| compound | space group | case | theory | result |
|---|---|---|---|---|
| AuCa$_{3}$Pd$_{2}$ | Cmmm | (010) slab, 22.2 Å thick | PBEsol | surface energy σ 0.81 J/m2 |
| Be2HgZnS4 | Cm | (010) surface, 7.3 Å film | PBEsol | conduction band minimum below the vacuum level 3.81 eV |